Simulation summary

Formula & Symmetry & Method & Remark & Result & lab value \\
\hline
CaLa$_4$Te$_5$ & I4/mmm & PET-MAD-S 1.6 (machine-learned potential) & - & elastic stiffness coefficient c$_{44}$ 9.66 GPa; Poisson's ratio ν$_H$ in the Hill approximation 0.319; aggregate compressional wave velocity V$_P$ 3.669 km/s; v$_t$ (polycrystal) 1.893 km/s; Debye temperature (elastic) 195.8 K & - \\
Y$_5$PtTe$_4$ & I4/mmm & DFT (PBEsol) & - & elastic stiffness coefficient c$_{44}$ 25.19 GPa; Poisson's ratio ν$_H$ in the Hill approximation 0.287; aggregate compressional wave velocity V$_P$ 4.070 km/s; v$_t$ (polycrystal) 2.223 km/s; Debye temperature (elastic) 245.4 K & - \\
SrBa2NSb & P4/mmm & PET-OMat-S (machine-learned potential) & - & elastic stiffness coefficient c$_{44}$ 30.14 GPa; Poisson's ratio ν$_H$ in the Hill approximation 0.211; aggregate compressional wave velocity V$_P$ 3.939 km/s; v$_t$ (polycrystal) 2.384 km/s; Debye temperature (elastic) 245.9 K & - \\
La$_4$HfTi$_2$O$_{12}$ & R$\bar{3}$ & MACE-MPA-0 (machine-learned potential) & - & elastic stiffness coefficient c$_{44}$ 46.32 GPa; Γ-point frequency of the computational cell's topmost phonon branch 725.5 cm⁻¹; alloy formation enthalpy from the R$\bar{3}$ parent compounds La$_4$Ti$_3$O$_{12}$ and La$_4$Hf$_3$O$_{12}$ 12.68 meV/atom; Poisson's ratio ν$_H$ in the Hill approximation 0.331; aggregate compressional wave velocity V$_P$ 5.828 km/s; v$_t$ (polycrystal) 2.929 km/s & - \\
TiNi4Cu3 & I4/mmm & EAM (force field) & - & elastic stiffness coefficient c$_{44}$ 92.07 GPa; Poisson's ratio ν$_H$ in the Hill approximation 0.306; aggregate compressional wave velocity V$_P$ 5.074 km/s; v$_t$ (polycrystal) 2.683 km/s; Debye temperature (elastic) 391.5 K & - \\
Pt$_3$Cu$_4$Al & R3m & EAM (force field) & - & elastic stiffness coefficient c$_{44}$ 38.60 GPa; Poisson's ratio ν$_H$ in the Hill approximation 0.378; aggregate compressional wave velocity V$_P$ 4.020 km/s; v$_t$ (polycrystal) 1.781 km/s; Debye temperature (elastic) 249.8 K & - \\
RbGaSbH & P3m1 & PET-OMAD-S (machine-learned potential) & - & elastic stiffness coefficient c$_{44}$ 16.11 GPa; Poisson's ratio ν$_H$ in the Hill approximation 0.253; aggregate compressional wave velocity V$_P$ 3.256 km/s; v$_t$ (polycrystal) 1.873 km/s; Debye temperature (elastic) 209.9 K & - \\
La$_2$Au$_4$CuGa$_3$ & P$\bar{4}$m2 & PET-OMAD-S (machine-learned potential) & - & elastic stiffness coefficient c$_{44}$ 18.36 GPa; Poisson's ratio ν$_H$ in the Hill approximation 0.442 & - \\
PbAl$_2$ZrO$_6$ & P$\bar{3}$m1 & MACE-MPA-0 (machine-learned potential) & - & elastic stiffness coefficient c$_{44}$ 84.90 GPa; Poisson's ratio ν$_H$ in the Hill approximation 0.336; aggregate compressional wave velocity V$_P$ 5.808 km/s; v$_t$ (polycrystal) 2.889 km/s; Debye temperature (elastic) 416.1 K & - \\
gallium phosphide (GaP) & P4$_2$/mnm & r2SCAN meta-GGA & - & elastic stiffness coefficient c$_{44}$ 44.87 GPa; Poisson's ratio ν$_H$ in the Hill approximation 0.278; empirical-model Hv 6.404 GPa; aggregate compressional wave velocity V$_P$ 5.938 km/s; v$_t$ (polycrystal) 3.292 km/s; Debye temperature (elastic) 393.5 K & GaP (F-43m): Poisson's ratio = 0.31 (single crystal), longitudinal speed of sound = 6.32 km/s (298 K), transverse speed of sound = 3.75 km/s; GaP (zincblende, F-43m): Knoop hardness = 945 kgf/mm², Debye temperature = 456 K \\
SnGe4C & I-4m2 & PET-OMAD-S (machine-learned potential) & doubtful: the cell is unstable against strain in DFT & elastic stiffness coefficient c$_{44}$ 34.98 GPa; Poisson's ratio ν$_H$ in the Hill approximation 0.324; empirical-model Hv 4.727 GPa; aggregate compressional wave velocity V$_P$ 4.579 km/s; v$_t$ (polycrystal) 2.335 km/s; Debye temperature (elastic) 285.5 K & - \\
MnCoNi$_2$ & P4/mmm & PET-OMat-S (machine-learned potential) & - & elastic stiffness coefficient c$_{44}$ 127.3 GPa; Poisson's ratio ν$_H$ in the Hill approximation 0.273 & - \\
Y$_5$Ag & P4/mmm & PET-MAD-S 1.6 (machine-learned potential) & - & elastic stiffness coefficient c$_{44}$ 28.07 GPa; Poisson's ratio ν$_H$ in the Hill approximation 0.293; aggregate compressional wave velocity V$_P$ 3.707 km/s; v$_t$ (polycrystal) 2.007 km/s; Debye temperature (elastic) 214.2 K & - \\
Pt$_2$AuCu & R$\bar{3}$m & EAM (force field) & - & elastic stiffness coefficient c$_{44}$ 34.66 GPa; Poisson's ratio ν$_H$ in the Hill approximation 0.399; aggregate compressional wave velocity V$_P$ 3.757 km/s; v$_t$ (polycrystal) 1.543 km/s; Debye temperature (elastic) 213.1 K & - \\
Ga$_4$Al$_2$N$_3$As$_2$P & R3 & SevenNet-l3i5 (machine-learned potential) & - & elastic stiffness coefficient c$_{44}$ 22.26 GPa; Γ-point frequency of the computational cell's topmost phonon branch 488.6 cm⁻¹; alloy formation enthalpy from the R3 parent compounds Ga$_4$Al$_2$N$_3$P$_3$ and Ga$_4$Al$_2$N$_3$As$_3$ -2.173 meV/atom; Poisson's ratio ν$_H$ in the Hill approximation 0.350; empirical-model Hv 3.733 GPa; aggregate compressional wave velocity V$_P$ 4.773 km/s & - \\
La2CuZn4Al3 & P-4m2 & PET-OMat-S (machine-learned potential) & - & elastic stiffness coefficient c$_{44}$ 36.09 GPa; Poisson's ratio ν$_H$ in the Hill approximation 0.293 & - \\